Compound & Space group & Functional & E(VB) − E(VB−1) [eV] \\
\hline
C8H18Cl2N6O4Pt & P-1 & r2SCAN+rVV10 & 0.10 \\